compound & symmetry & functional & result \\
\hline
cubic Laves phase Ni2Sc & - & DFT (r2SCAN) & density 6.71 g/cm³; cohesive energy 4.93 eV/atom; states at Fermi level 0.625 per eV per atom \\
AuAgK2S2 & C2/c & DFT-PBEsol & formation energy -0.62 eV/atom \\
MnNa4Cl5 & Cmcm & r2SCAN+U+rVV10 & density 2.49 g/cm³ \\
ZrNiS2 & Pnma & DFT (r2SCAN) & bulk modulus 105 GPa \\